DFT results

Pb3Se2Te (0 1 0) surface (C2/c), t_film = 19.8 Å
functional: HSE06
calculated minimum direct energy gap: 0.866 eV